Relaxed structures from a DFT study of Ir on Ga's site in GaAlAs2 (P-4m2)

They can include metastable forms and reference structures, such as a clean host or a free molecule. Learned potentials proposed many of the starting structures, and made any amorphous part.

A periodic cell (Al12As24Ga11Ir), relaxed in r2SCAN with forces of up to 0.12 eV/Å left:
48
Lattice="-4.0142 -8.0284 -5.6691 4.0142 -8.0284 5.6691 -8.0284 4.0142 5.6691" pbc="T T T"
Al -1.976 -10.034 -2.758
Al -6.019 -6.029 -2.79
Al -1.971 -6.012 -2.761
As -1.986 -12.084 -1.417
As -6.036 -8.023 -1.385
As -1.99 -8.024 -1.371
As -6.074 -4.005 -1.403
As -2.029 -3.969 -1.405
Ga -3.99 -12.057 0.005
Ga -4.017 -8.02 0.023
Ga -8.145 -4.009 -0.005
Ga -4.045 -3.998 0.018
Ga -0.013 -3.909 0.014
As 0.006 -10.088 1.394
As -4.009 -10.047 1.42
As -8.058 -6.015 1.423
As -4.017 -6.014 1.434
As -0.002 -5.981 1.396
As -8.045 -2.004 1.419
As -3.994 -1.989 1.432
As 0.043 -14.158 1.508
As 0.04 -1.894 1.506
Al -1.994 -10.054 2.825
Al -6.048 -10.041 2.782
Al -6.04 -6.024 2.823
Al -1.992 -6.019 2.827
Al -6.027 -1.992 2.817
Al -2.002 -1.99 2.876
As 2.112 -8.034 4.135
As -6.187 -12.047 4.218
As -6.011 -8.055 4.211
As -1.944 -8.041 4.219
As -6.028 -4.01 4.22
As -1.983 -4.024 4.244
As -6.055 0.024 4.225
Ga -3.98 -8.06 5.619
Ga 0.1 -8.031 5.65
Ga -4.014 -4.015 5.628
Ga -8 -8.138 5.668
Ir 3.946 -8.025 5.687
Ga -8.005 -4.014 5.683
Ga -4.053 0.02 5.658
As -4.011 -6.042 7.016
As -4.023 -2.004 7.034
As 0.026 -6.029 7.097
Al -6.003 -6.051 8.431
Al -2.031 -6.029 8.447
Al -6.011 -1.986 8.44

A periodic cell (Al12As24Ga11Ir, atomic moments summing to 1.3 μB), relaxed in r2SCAN:
48
Lattice="-4.0142 -8.0284 -5.6691 4.0142 -8.0284 5.6691 -8.0284 4.0142 5.6691" pbc="T T T"
Al -6.044 -6.031 -2.822
As -2.017 -12.053 -1.435
As -6.033 -8.025 -1.407
As -2.001 -8.027 -1.406
As -6.008 -4.009 -1.429
As -2.014 -4.004 -1.438
Ga -4.015 -8.026 0.006
Ga -8.023 -4.019 -0.013
Ga -4.01 -4.004 0.002
As -0.011 -14.129 1.441
As 0.006 -10.057 1.417
As -4.011 -10.041 1.414
As -8.024 -6.02 1.418
As -4.015 -6.017 1.419
As 0 -5.998 1.414
As -8.024 -2.011 1.412
As -4.017 -1.996 1.416
As 0.008 -1.933 1.442
Al -6.021 -10.052 2.822
Al -2.004 -10.04 2.828
Al -10.013 -6.01 2.846
Al -6.023 -6.026 2.833
Al -2.007 -6.018 2.828
Al -10.019 -2.021 2.837
Al -6.024 -2.005 2.829
Al -2.021 -1.989 2.842
As -6.025 -8.046 4.231
As -2.012 -8.03 4.23
As -6.021 -4.015 4.237
As -2.004 -4.014 4.234
As -6.021 0.011 4.233
As -6.042 -12.049 4.267
As 2.035 -8.024 4.269
Ga -8.033 -8.076 5.648
Ga -8.027 0.046 5.647
Ga -4.017 -8.039 5.655
Ga 0.002 -8.029 5.652
Ga -8.019 -4.011 5.668
Ga -4.011 -4.013 5.658
Ga -0.001 -4.018 5.665
Ga -4.026 0 5.676
Ir -8.026 4.013 5.669
As -4.013 -6.025 7.07
As -0.003 -6.024 7.081
As -4.016 -2.014 7.083
Al -6.009 -6.016 8.49
Al -2.011 -6.015 8.486
Al -6.018 -2.01 8.491

A periodic cell (Al12As24Ga11Ir, charge +2), relaxed in r2SCAN:
48
Lattice="-4.0142 -8.0284 -5.6691 4.0142 -8.0284 5.6691 -8.0284 4.0142 5.6691" pbc="T T T"
Ir -4.009 -8.029 -5.629
Al -6.069 -6.042 -2.825
As -2.026 -12.028 -1.424
As -6.015 -8.035 -1.423
As -2.017 -8.036 -1.412
As -6.037 -4.019 -1.437
As -2.037 -4.033 -1.445
Ga -4.027 -12.022 0.003
Ga -4.021 -8.029 0.012
Ga -8.02 -4.028 0.038
Ga -4.034 -4.035 -0.003
As -0.02 -14.067 1.37
As -4.019 -10.041 1.436
As 0.009 -10.028 1.444
As -8.018 -6.042 1.413
As -4.003 -6.026 1.417
As 0.017 -6.035 1.434
As -8.02 -2 1.405
As -4.021 -2.02 1.403
As -0.008 -2.004 1.359
Al -6.048 -9.995 2.816
Al -2.01 -10.04 2.835
Al -10.007 -5.999 2.82
Al -6.005 -6.013 2.819
Al -1.999 -6.013 2.824
Al -10.01 -2.045 2.815
Al -6.02 -2.026 2.817
Al -2.043 -1.994 2.83
As -5.996 -8.018 4.236
As -1.98 -8.025 4.225
As -6.02 -4.018 4.229
As -1.99 -4.008 4.224
As -6.015 -0.015 4.222
As -6.103 -12.038 4.295
As 2.087 -8.027 4.314
Ga -8.014 -7.974 5.598
Ga -8.013 -4.017 5.644
Ga -4.009 -3.996 5.632
Ga -8.029 -0.06 5.59
Ga -3.984 -8.028 5.655
Ga -0.024 -8.024 5.721
Ga -4.016 -0.003 5.65
As -4.015 -6.004 7.048
As -0.027 -5.992 7.099
As -4.011 -2.009 7.065
Al -5.982 -6.06 8.482
Al -2.057 -6.055 8.487
Al -5.981 -1.963 8.487

A periodic cell (Al12As24Ga11Ir, charge -2), relaxed in r2SCAN:
48
Lattice="-4.0142 -8.0284 -5.6691 4.0142 -8.0284 5.6691 -8.0284 4.0142 5.6691" pbc="T T T"
Al -1.995 -10.047 -2.811
Al -6.016 -6.005 -2.827
Al -2.03 -6.021 -2.826
As -2.015 -12.078 -1.435
As -6.037 -8.01 -1.406
As -1.984 -8.029 -1.412
As -5.979 -3.987 -1.423
As -1.979 -3.979 -1.436
Ga -0.036 -12.189 0.042
Ga -8.033 -8.035 0.023
Ga -4.005 -8.026 -0.006
Ga 0.003 -8.026 0.015
Ga -8.023 -4.01 -0.045
Ga -3.981 -3.981 -0.005
Ga 0.02 -3.883 0.03
As 0.007 -10.08 1.398
As -4.018 -10.04 1.404
As -8.025 -6.011 1.423
As -4.023 -6.011 1.415
As -0.015 -5.971 1.388
As -8.039 -2.015 1.426
As -4.002 -1.976 1.415
As -0.025 -14.243 1.456
As 0.053 -1.836 1.452
Al -6.013 -10.108 2.845
Al -2.001 -10.031 2.82
Al 1.971 -6.062 2.823
Al -6.034 -6.046 2.843
Al -2.014 -6.015 2.824
Al -6.019 -1.991 2.827
Al -1.97 -1.967 2.822
As -6.062 -8.071 4.241
As -2.058 -8.024 4.227
As -6.025 -4.015 4.236
As -2.012 -4.004 4.226
As -6.011 0.02 4.24
As -6.016 -12.075 4.271
As 2.008 -8.013 4.25
Ga 0.006 -8.022 5.596
Ga -4.053 -8.042 5.66
Ga -4.011 -4.025 5.664
Ga -0.002 -4.037 5.661
As -4.009 -6.031 7.087
As 0.012 -6.044 7.073
As -4.023 -2.027 7.101
Al -6.021 -5.973 8.501
Al -1.976 -5.986 8.492
Ir -4.023 -4.024 11.252

A periodic cell (Al12As24Ga11Ir, charge -2, atomic moments summing to 1.3 μB), relaxed in r2SCAN:
48
Lattice="-4.0142 -8.0284 -5.6691 4.0142 -8.0284 5.6691 -8.0284 4.0142 5.6691" pbc="T T T"
Al -5.96 -6.008 -2.852
Al -2.005 -10.065 -2.806
Al -2.005 -5.99 -2.808
As -1.993 -12.085 -1.419
As -6.018 -8.019 -1.43
As -1.988 -8.027 -1.428
As -6.01 -4.004 -1.417
As -1.982 -3.976 -1.415
Ga -0.012 -12.135 0.046
Ga -8.027 -8.019 -0.006
Ga -4.001 -8.031 -0.009
Ga -0.002 -8.029 0.001
Ga -8.082 -4.005 -0.045
Ga -3.994 -3.988 -0.002
Ga 0.001 -3.934 0.053
As 0.06 -14.141 1.437
As -0.009 -10.061 1.383
As -4.021 -10.041 1.415
As -8.034 -6.01 1.42
As -4.016 -6.016 1.416
As -0.014 -6.005 1.388
As -8.026 -2.01 1.426
As -3.988 -1.983 1.422
As 0.06 -1.932 1.449
Al -1.999 -10.041 2.822
Al 1.984 -10.024 2.807
Al -6.031 -6.031 2.831
Al -2.002 -6.025 2.827
Al 1.981 -6.04 2.807
Al -6.007 -1.983 2.825
Al -1.949 -2.004 2.821
Al -6.027 -10.086 2.855
As -6.047 -8.046 4.234
As -2.027 -8.034 4.233
As 2 -8.031 4.155
As -6.021 -4.008 4.232
As -2.005 -4.02 4.242
As -6.031 0.018 4.245
As -6.13 -12.044 4.306
Ga 0.04 -8.022 5.612
Ga -4.033 -8.04 5.657
Ir 3.89 -8.041 5.651
Ga -4.012 -4.023 5.671
Ga 0.013 -4.037 5.668
As -4.011 -6.034 7.085
As 0.021 -6.037 7.096
As -4.017 -2.005 7.081
Al -1.993 -5.977 8.52

A periodic cell (Al12As24Ga11Ir, charge -4), relaxed in r2SCAN:
48
Lattice="-4.0142 -8.0284 -5.6691 4.0142 -8.0284 5.6691 -8.0284 4.0142 5.6691" pbc="T T T"
Al -2.071 -10.058 -2.851
Al -5.951 -5.972 -2.881
Al -2.053 -5.963 -2.829
As -6.019 -8.001 -1.453
As -1.997 -8.012 -1.459
As -2.022 -12.073 -1.423
As -5.966 -3.975 -1.423
As -1.948 -3.978 -1.392
Ga -8.009 -8.028 0.013
Ga -3.999 -8.022 -0.019
Ga -0.03 -8.007 0.009
Ga -8.019 -3.99 -0.049
Ga -3.968 -3.962 -0.003
Ga -0.066 -12.087 0.087
Ga 0.009 -3.922 0.123
As 0.033 -14.095 1.403
As -4.058 -10.024 1.413
As -0.026 -10.008 1.413
As -8.039 -6 1.431
As -4.03 -6 1.414
As -0.014 -6.018 1.431
As -8.04 -2.004 1.447
As -3.996 -1.965 1.424
As 0.028 -1.85 1.361
Al -2.034 -10.01 2.823
Al -2.024 -6.029 2.839
Al -6.011 -1.976 2.839
Al -1.925 -1.997 2.789
Al -6.05 -10.09 2.92
Al 1.968 -9.986 2.867
Al 1.98 -6.105 2.896
Al -6.042 -6.039 2.851
As -6.038 -4.006 4.246
As -2.032 -4.011 4.236
As -6 -12.061 4.277
As 2.114 -8.061 4.277
As -6.087 -8.03 4.275
As -2.08 -8.025 4.25
As -6.026 0.01 4.278
Ir -7.964 -11.959 5.599
Ga 0.061 -8.023 5.55
Ga -4.067 -8.023 5.683
Ga -4.022 -4.025 5.697
Ga -0.01 -4.034 5.668
As 0.023 -6.052 7.067
As -4.018 -6.03 7.131
As -4.028 -2.012 7.125
Al -1.955 -5.983 8.537

A periodic cell (Al12As24Ga11Ir, charge -3, atomic moments summing to 0.7 μB), relaxed in r2SCAN:
48
Lattice="-4.0142 -8.0284 -5.6691 4.0142 -8.0284 5.6691 -8.0284 4.0142 5.6691" pbc="T T T"
Al -5.963 -5.996 -2.869
Al -2.041 -10.058 -2.838
Al -2.043 -5.986 -2.837
As -2.009 -12.077 -1.431
As -6.027 -8.009 -1.437
As -1.992 -8.019 -1.448
As -5.97 -3.987 -1.433
As -1.963 -3.981 -1.415
Ga -8.016 -3.991 -0.054
Ga -8.019 -8.024 0.014
Ga -4 -8.019 -0.025
Ga -0.016 -8.022 0.002
Ga -3.976 -3.975 -0.01
Ga -0.042 -12.14 0.071
Ga 0.013 -3.913 0.077
As 0.021 -14.186 1.403
As -4.02 -10.029 1.392
As -0.006 -10.045 1.398
As -8.035 -5.999 1.422
As -4.026 -6.006 1.41
As -0.013 -6.005 1.404
As -8.034 -2.003 1.433
As -4.002 -1.979 1.423
As 0.022 -1.874 1.415
Al -2.009 -10.022 2.818
Al -6.039 -6.033 2.841
Al -2.018 -6.025 2.828
Al -6.015 -1.973 2.834
Al -1.955 -1.997 2.812
Al -6.004 -10.082 2.858
Al 1.981 -9.989 2.851
Al 1.977 -6.085 2.855
As -2.07 -8.027 4.238
As -6.029 -4.003 4.238
As -2.024 -4.017 4.238
As -6.004 -12.035 4.269
As -6.071 -8.042 4.251
As 2.026 -8.041 4.257
As -6.019 0.026 4.26
Ga 0.018 -8.029 5.591
Ga -4.061 -8.027 5.67
Ga -4.018 -4.025 5.683
Ga 0.001 -4.043 5.663
As -4.018 -6.025 7.114
As 0.016 -6.047 7.081
As -4.019 -2.014 7.109
Al -1.973 -5.965 8.524
Ir -4.003 -4.021 11.233

A periodic cell (Al12As24Ga11Ir, charge -1, atomic moments summing to 0.7 μB), relaxed in r2SCAN with forces of up to 0.12 eV/Å left:
48
Lattice="-4.0142 -8.0284 -5.6691 4.0142 -8.0284 5.6691 -8.0284 4.0142 5.6691" pbc="T T T"
Al -5.993 -6.027 -2.834
As -1.989 -12.086 -1.434
As -6.024 -8.019 -1.409
As -1.974 -8.027 -1.399
As -6.012 -4.01 -1.427
As -1.993 -3.973 -1.432
Ga -4.002 -8.031 0
Ga -8.078 -4.017 -0.048
Ga -4 -3.992 -0.004
As -4.011 -10.051 1.409
As 0.006 -10.085 1.382
As -8.023 -6.013 1.414
As -4.01 -6.016 1.411
As -0.007 -5.972 1.373
As -8.018 -2.016 1.408
As -3.987 -1.98 1.41
As 0.051 -14.194 1.466
As 0.078 -1.876 1.481
Al -6.024 -10.092 2.825
Al -1.993 -10.048 2.815
Al -6.022 -6.035 2.823
Al -1.995 -6.016 2.814
Al -6.007 -1.991 2.814
Al -1.971 -1.979 2.831
Al -9.986 -6.03 2.883
Al -9.997 -2.002 2.868
As 1.991 -8.015 4.143
As -6.025 -8.063 4.215
As -2.011 -8.032 4.211
As -6.012 -4.014 4.22
As -1.99 -4.012 4.222
As -6.021 0.023 4.223
As -6.132 -12.057 4.294
Ga -4.016 -8.048 5.639
Ga 0.03 -8.02 5.613
Ir 3.876 -8.043 5.648
Ga -4.001 -4.016 5.644
Ga -8.017 -8.152 5.675
Ga -8.003 -4.013 5.673
Ga 0.019 -4.031 5.654
Ga -4.022 0.01 5.665
Ga -8.015 0.118 5.679
As -3.999 -6.031 7.052
As 0.022 -6.03 7.081
As -4.011 -2.011 7.062
Al -6.017 -6.017 8.449
Al -6.035 -2.006 8.441
Al -1.995 -5.986 8.485

A periodic cell (Al12As24Ga11Ir, charge -1, atomic moments summing to 2 μB), relaxed in r2SCAN:
48
Lattice="-4.0142 -8.0284 -5.6691 4.0142 -8.0284 5.6691 -8.0284 4.0142 5.6691" pbc="T T T"
Ir -4.007 -8.029 -5.66
Al -2.017 -10.049 -2.848
Al -6.007 -6.011 -2.849
Al -2.019 -6.01 -2.847
As -2.003 -12.052 -1.426
As -6.022 -8.025 -1.437
As -2.003 -8.028 -1.443
As -6.011 -4.005 -1.426
As -1.996 -4.01 -1.426
Ga -0.006 -12.051 0.017
Ga -4.008 -8.027 -0.016
Ga -0.006 -8.03 -0.008
Ga -8.036 -4.008 -0.024
Ga -4.003 -4.001 -0.005
Ga -0.001 -4.007 0.019
As 0.003 -14.063 1.409
As -4.013 -10.034 1.408
As 0.002 -10.029 1.421
As -8.028 -6.017 1.412
As -4.014 -6.019 1.411
As 0.001 -6.033 1.42
As -8.029 -2.009 1.42
As -4.012 -1.998 1.418
As 0.003 -1.997 1.411
Al -6.016 -10.05 2.84
Al -2.007 -10.032 2.828
Al 2.005 -10.024 2.845
Al -6.024 -6.025 2.827
Al -2.008 -6.026 2.831
Al 2.005 -6.042 2.846
Al -6.019 -2.001 2.828
Al -1.992 -2.013 2.824
As -6.034 -8.03 4.237
As -2.024 -8.03 4.24
As -6.023 -4.013 4.237
As -2.015 -4.021 4.244
As -6.027 0 4.243
As -6.043 -12.042 4.258
As 2.041 -8.035 4.264
Ga 0.014 -8.028 5.643
Ga -4.028 -8.032 5.666
Ga -4.017 -4.02 5.677
Ga 0.002 -4.023 5.662
Ga -4.014 -0.001 5.663
As -4.017 -6.028 7.093
As 0.001 -6.027 7.085
As -4.016 -2.007 7.091
Al -2.001 -6.009 8.51

A periodic cell (Al12As24Ga11Ir, charge +1, atomic moments summing to 0.6 μB), relaxed in r2SCAN:
48
Lattice="-4.0142 -8.0284 -5.6691 4.0142 -8.0284 5.6691 -8.0284 4.0142 5.6691" pbc="T T T"
Al -6.044 -6.036 -2.804
As -2.002 -12.056 -1.416
As -6.027 -8.028 -1.398
As -2.003 -8.029 -1.386
As -6.06 -4.013 -1.416
As -2.038 -4.002 -1.422
Ga -4.006 -12.039 0.003
Ga -4.02 -8.023 0.021
Ga -8.087 -4.022 0.022
Ga -4.043 -4.015 0.011
Ir -0.025 -0.004 0.027
As 0.014 -14.111 1.446
As 0.009 -10.056 1.422
As -4.011 -10.044 1.428
As -8.039 -6.029 1.423
As -4.01 -6.019 1.429
As 0.006 -6.004 1.418
As -8.033 -2.002 1.412
As -4.008 -2.002 1.421
As 0.017 -1.953 1.446
Al -6.047 -10.016 2.795
Al -2 -10.048 2.833
Al -6.023 -6.017 2.824
Al -1.996 -6.017 2.83
Al -6.025 -2.006 2.819
Al -10.005 -6.01 2.874
Al -10.003 -2.022 2.865
Al -2.026 -1.992 2.859
As -6.139 -12.041 4.25
As -6.005 -8.037 4.223
As -1.958 -8.035 4.227
As 2.1 -8.027 4.217
As -6.025 -4.012 4.226
As -1.987 -4.017 4.237
As -6.036 0.007 4.227
Ga -8.003 -8.058 5.638
Ga -3.983 -8.045 5.635
Ga -4.012 -4.007 5.632
Ga -8.039 0.026 5.636
Ga 0.045 -8.024 5.687
Ga -8.009 -4.011 5.667
Ga -4.036 0.009 5.659
As -4.015 -6.026 7.032
As 0.001 -6.008 7.099
As -4.02 -2.008 7.051
Al -5.992 -6.056 8.46
Al -2.044 -6.044 8.465
Al -5.998 -1.973 8.465

A periodic cell (Al24As48Ga23Ir, atomic moments summing to 1.3 μB), relaxed in r2SCAN with forces of up to 0.10 eV/Å left:
96
Lattice="8.0284 0 -11.3381 4.0142 12.0426 -5.6691 8.0284 4.0142 11.3381" pbc="T T T"
Al 10.056 10.067 -14.193
As 10.049 8.039 -12.782
As 10.032 12.043 -12.746
As 14.06 12.043 -12.742
Ga 12.043 8.032 -11.343
Ga 12.045 12.042 -11.333
As 7.975 1.939 -9.893
As 8.028 5.997 -9.927
As 12.039 6.017 -9.929
As 8.04 10.02 -9.935
As 12.046 10.034 -9.915
As 16.065 14.059 -9.907
Al 10.02 1.986 -8.51
Al 10.034 6.014 -8.514
Al 10.037 10.033 -8.51
Al 14.055 10.038 -8.505
As 6.009 4.026 -7.074
As 10.022 4.006 -7.103
As 6.031 8.02 -7.099
As 10.032 8.024 -7.103
As 14.047 8.03 -7.097
As 5.979 11.971 -7.075
As 10.034 12.039 -7.096
As 14.057 12.044 -7.09
Ga 8.023 4.006 -5.668
Ga 12.032 4.01 -5.679
Ga 8.032 8.027 -5.673
Ga 12.037 8.029 -5.682
Ga 4.035 8.07 -5.669
Ga 8.016 12.021 -5.676
Ga 12.044 12.046 -5.674
Ga 16.069 12.05 -5.67
As 8.026 6.018 -4.253
As 12.022 6.022 -4.266
As 12.05 10.035 -4.257
As 16.059 10.038 -4.252
As 4.086 10.117 -4.255
As 12.043 14.051 -4.251
As 16.072 14.065 -4.258
As 3.996 2.001 -4.23
As 8.027 2.003 -4.24
As 4.015 6.044 -4.244
As 8.046 10.027 -4.245
Al 14.032 6.043 -2.864
Al 6.014 2.006 -2.832
Al 10.038 2.01 -2.831
Al 6.024 6.022 -2.834
Al 10.028 6.024 -2.837
Al 6.066 10.035 -2.806
Al 10.051 10.033 -2.838
Al 14.053 10.038 -2.841
Al 10.03 14.046 -2.843
Al 14.06 14.057 -2.846
As 1.993 3.999 -1.425
As 6.01 4.014 -1.422
As 10.032 4.019 -1.425
As 14.086 4.064 -1.422
As 6.03 8.019 -1.409
As 10.036 8.03 -1.422
As 14.043 8.03 -1.427
As 10.038 12.04 -1.427
As 14.055 12.047 -1.434
Ga 4 3.999 -0.001
Ga 8.022 4.016 -0.003
Ga 12.055 4.032 -0.016
Ga 8.038 8.027 0.01
Ga 12.039 8.031 -0.001
Ga 16.04 7.981 0.003
Ga 8.043 12.049 0.012
Ga 12.046 12.041 -0.011
Ga 16.064 12.028 -0.021
Ga 16.048 16.053 0.004
As 4.003 1.989 1.416
As 8.027 6.018 1.425
As 12.037 6.027 1.42
As 8.04 10.038 1.429
As 12.043 10.039 1.418
As 12.044 14.049 1.405
Al 6.015 6.022 2.829
Al 10.035 6.027 2.834
Al 10.046 10.049 2.844
Al 14.05 10.03 2.83
Al 14.056 14.017 2.802
Al 10.056 14.078 2.84
Al 14.013 6.028 2.867
As 6.013 4.012 4.238
As 10.037 4.018 4.241
As 10.033 8.035 4.249
As 10.051 12.065 4.251
Ga 8.024 4.015 5.655
Ga 8.024 8.032 5.665
Ga 12.026 8.036 5.685
As 8.019 6.02 7.078
Al 10.002 5.993 8.518
Al 10.034 10.032 8.502
Ir 8.028 4.025 11.326

A periodic cell (Al24As48Ga23Ir, charge +2), relaxed in r2SCAN:
96
Lattice="8.0284 0 -11.3381 4.0142 12.0426 -5.6691 8.0284 4.0142 11.3381" pbc="T T T"
As 10.039 8.044 -12.769
As 10.031 12.043 -12.733
As 14.055 12.048 -12.732
Ga 12.035 8.04 -11.336
Ga 12.045 12.042 -11.315
As 8.028 1.956 -9.968
As 8.031 6.011 -9.917
As 12.044 6.029 -9.926
As 8.019 10.039 -9.9
As 12.03 10.036 -9.909
As 16.06 14.062 -9.899
Al 10.073 1.982 -8.491
Al 10.043 6.013 -8.512
Al 10.03 10.018 -8.492
Al 14.041 10.034 -8.504
Al 14.05 14.044 -8.492
As 6.027 4.005 -7.098
As 10.018 4.007 -7.099
As 6.037 8.009 -7.092
As 10.041 8.008 -7.083
As 14.044 8.03 -7.093
As 10.018 12.041 -7.106
As 14.028 12.037 -7.091
As 5.966 12.038 -7.031
Ga 8.023 3.999 -5.665
Ga 12.046 3.998 -5.683
Ga 8.043 8.012 -5.666
Ga 12.053 8.019 -5.662
Ga 12.025 12.044 -5.664
Ga 16.032 12.034 -5.674
Ga 8.059 12.041 -5.622
As 8.038 6.009 -4.253
As 12.034 10.031 -4.255
As 16.05 10.037 -4.251
As 4.02 10.089 -4.302
As 12.036 14.051 -4.251
As 4.003 2 -4.231
As 8.028 2.004 -4.236
As 4.018 6.025 -4.246
As 12.041 5.994 -4.245
As 8.031 10.022 -4.249
As 16.045 14.037 -4.245
Al 14.07 6.058 -2.853
Al 6.018 2.019 -2.828
Al 6.033 6.026 -2.844
Al 10.04 6.025 -2.832
Al 10.042 10.036 -2.832
Al 14.04 10.046 -2.849
Al 6.059 10.062 -2.815
Al 18.054 10.053 -2.849
Al 10.042 14.049 -2.829
Al 14.032 14.049 -2.832
Al 18.027 14.081 -2.826
As 2.025 4.031 -1.424
As 6.034 4.027 -1.424
As 10.049 4.016 -1.428
As 14.096 4.018 -1.369
As 6 8.032 -1.434
As 10.028 8.032 -1.426
As 14.031 8.039 -1.427
As 10.032 12.041 -1.424
As 14.044 12.041 -1.426
Ga 16.055 8.059 -0.058
Ga 4.036 4.028 0
Ga 8.038 4.017 0.009
Ir 16.047 4.018 -0.001
Ga 8.022 8.037 -0.012
Ga 12.025 8.04 -0.003
Ga 8.052 12.042 0.021
Ga 12.036 12.031 -0.011
Ga 16.04 12.047 -0.009
Ga 12.009 4.015 0.052
As 4.021 2.018 1.418
As 8.015 6.029 1.409
As 12.029 6.035 1.422
As 8.018 10.032 1.421
As 12.033 10.038 1.419
As 12.039 14.05 1.402
Al 6.017 6.029 2.83
Al 10.013 6.029 2.831
Al 14.007 5.995 2.848
Al 10.026 10.025 2.824
Al 14.039 10.02 2.818
Al 10.06 14.012 2.826
Al 14.017 14.008 2.826
As 6.017 4.018 4.234
As 10.025 4.019 4.237
As 10.028 8.03 4.246
As 10.018 12.03 4.249
Ga 12.042 12.011 5.618
Ga 8.02 4.016 5.651
Ga 12.013 4.012 5.675
Ga 8.017 8.043 5.657
Ga 12.026 8.024 5.659
As 8.027 6.023 7.071
Al 10.004 6.059 8.497

A periodic cell (Al24As48Ga23Ir, charge -2, atomic moments summing to 1.3 μB), relaxed in r2SCAN:
96
Lattice="8.0284 0 -11.3381 4.0142 12.0426 -5.6691 8.0284 4.0142 11.3381" pbc="T T T"
Al 10.091 10.04 -14.204
As 10.037 8.035 -12.763
As 10.038 12.043 -12.769
As 14.042 12.035 -12.778
Ga 8.035 3.954 -11.274
Ga 8.041 8.032 -11.325
Ga 12.045 8.023 -11.342
Ga 8.049 12.043 -11.33
Ga 12.041 12.044 -11.35
As 8.079 1.93 -9.912
As 8.025 6.024 -9.911
As 12.039 6.019 -9.909
As 8.016 10.041 -9.908
As 12.048 10.035 -9.919
As 16.042 14.03 -9.943
Al 6.079 2.007 -8.528
Al 10.027 2.026 -8.496
Al 6.028 6.039 -8.486
Al 10.026 6.03 -8.496
Al 14.057 10.042 -8.504
Al 6.011 10.091 -8.461
Al 10.033 10.055 -8.514
As 6.021 4.017 -7.093
As 10.046 4.032 -7.074
As 6.003 8.048 -7.084
As 14.052 8.034 -7.088
As 10.017 8.051 -7.102
As 10.044 12.046 -7.083
As 14.069 12.051 -7.089
As 5.908 12.043 -7.005
Ga 4.027 4.015 -5.653
Ga 8.026 4.025 -5.67
Ga 8.008 8.049 -5.668
Ga 12.022 8.043 -5.686
Ga 7.972 12.046 -5.716
Ga 12.053 12.047 -5.677
Ga 16.085 12.051 -5.667
Ga 12.039 4.032 -5.648
Ga 4.017 8.096 -5.608
As 8.022 2.01 -4.252
As 12.035 6.056 -4.255
As 4.044 10.138 -4.278
As 16.077 14.062 -4.253
As 4.002 2.005 -4.237
As 4.009 6.025 -4.242
As 8.014 6.034 -4.243
As 12.052 10.04 -4.245
As 16.064 10.035 -4.241
As 8.025 10.052 -4.243
As 12.053 14.052 -4.244
Al 5.993 10.023 -2.851
Al 2.001 1.954 -2.789
Al 6.016 2 -2.836
Al 10.033 2.014 -2.845
Al 2.014 6.008 -2.815
Al 6.008 6.019 -2.823
Al 10.027 6.024 -2.839
Al 14.037 6.011 -2.836
Al 10.032 10.035 -2.841
Al 14.059 10.021 -2.819
Al 14.074 14.051 -2.84
As 13.992 4.001 -1.511
As 1.987 3.999 -1.413
As 5.997 4.007 -1.417
As 10.005 4.017 -1.424
As 6.036 8.025 -1.409
As 10.043 8.029 -1.416
As 14.072 8.014 -1.409
As 10.037 12.043 -1.424
As 14.06 12.043 -1.42
Ga 3.989 3.999 0.009
Ga 8.007 4.014 -0.006
Ga 12.059 4.014 -0.049
Ir 15.903 4.044 -0.05
Ga 8.037 8.017 0.014
Ga 12.062 8.02 0.004
Ga 8.006 12.035 -0.023
Ga 12.049 12.05 0.003
As 4.013 1.994 1.429
As 8.043 6.011 1.44
As 12.07 6.008 1.415
As 8.039 10.035 1.425
As 12.05 10.037 1.427
As 12.044 14.051 1.427
Al 6.019 2.011 2.83
Al 6.022 6.021 2.84
Al 10.069 6.016 2.834
Al 10.046 10.048 2.849
Al 10.013 14.054 2.816
As 6.02 4.017 4.257
As 10.051 4.013 4.253
As 10.047 8.028 4.25
As 10.059 12.056 4.251
Ga 8.035 4.015 5.675
Ga 8.038 8.02 5.678
As 8.032 6.019 7.1
